Calculated properties

compound & space group & system & functional & remark & result & lab value \\
\hline
Zn3PdAg & C2/c & at 2.5 GPa & PET-OMAD-S (machine-learned potential) & - & lowest optical phonon at the zone centre (negative if imaginary) 37.67 cm⁻¹ & - \\
Ir1 Ru1 W2 & P4/mmm & - & LDA & - & lowest optical phonon at the zone centre (negative if imaginary) 111.1 cm⁻¹ & - \\
Ba1 Si1 Sr1 Zn1 & R3m & - & PET-OMat-S (machine-learned potential) & - & lowest optical phonon at the zone centre (negative if imaginary) 78.46 cm⁻¹ & - \\
Al2 As6 B1 Ga3 & P3m1 & +1.6% equibiaxial strain in (0001) & PBEsol & - & lowest optical phonon at the zone centre (negative if imaginary) 40.79 cm⁻¹ & - \\
15R-SiC & R3m & +1.6% equibiaxial strain in (11-20) & HSE06 & - & lowest optical phonon at the zone centre (negative if imaginary) 167.7 cm⁻¹ & - \\
NaBaBO3 & C2/m & - & PBEsol & - & lowest optical phonon at the zone centre (negative if imaginary) 82.39 cm⁻¹; mean electronic relative permittivity 3.184; long-wavelength refractive index (mean over directions) 1.784 & - \\
half-Heusler ZrPtPb & - & - & LDA & - & lowest optical phonon at the zone centre (negative if imaginary) 146.0 cm⁻¹ & - \\
Co1 Hf1 Ni1 Zr1 & Amm2 & under biaxial strain of +2% in the (001) plane, other dimensions fixed & r2SCAN & - & lowest optical phonon at the zone centre (negative if imaginary) 104.7 cm⁻¹ & - \\
Ba1 Ge1 Ir1 & P4/nmm & +1.5% equibiaxial strain in (001) & r2SCAN & doubtful: it relaxed to a cell whose proportions differ from the given one's by over 8% & lowest optical phonon at the zone centre (negative if imaginary) 64.60 cm⁻¹ & - \\
KTlBa2Br6 & R3 & - & r2SCAN & - & lowest optical phonon at the zone centre (negative if imaginary) 33.42 cm⁻¹ & - \\
Pd5 Sn1 & C2/m & +3% equibiaxial strain in (010) & r2SCAN & - & lowest optical phonon at the zone centre (negative if imaginary) 99.54 cm⁻¹ & - \\
Al1 N1 & R3m & under an applied pressure of 2.5 GPa & r2SCAN & - & lowest optical phonon at the zone centre (negative if imaginary) 144.9 cm⁻¹; mean lattice thermal conductivity at 300 K 243.0 W/(m K); lattice thermal conductivity across the c axis at 300 K 269.1 W/(m K); mean lattice thermal conductivity at 300 K with a single isotope of each element 243.3 W/(m K) & Al1 N1 (P63mc) at ambient pressure: thermal conductivity 285 W/(m K) (300 K); Al1 N1 (phase not stated): thermal conductivity 173.2 W/(m K) (ceramic, sintered at 5 GPa, then annealed at 5 GPa, 970 C, 2 h; contains grain-boundary phase; density 3.318 g/cm3) \\
In2 Mg1 Sr1 Zn1 & I-4m2 & - & MACE-MPA-0 (machine-learned potential) & - & lowest optical phonon at the zone centre (negative if imaginary) 46.83 cm⁻¹ & - \\
Ag10 In1 Sn1 & C2/m & - & r2SCAN & - & lowest optical phonon at the zone centre (negative if imaginary) 50.42 cm⁻¹ & - \\
Ba1 Mg1 O8 W2 & I-4m2 & - & PET-OMAD-S (machine-learned potential) & - & lowest optical phonon at the zone centre (negative if imaginary) -162.0 cm⁻¹ & - \\
Cu8 Ru1 & I4/mmm & under an applied pressure of 9 GPa & r2SCAN & - & lowest optical phonon at the zone centre (negative if imaginary) 153.0 cm⁻¹ & - \\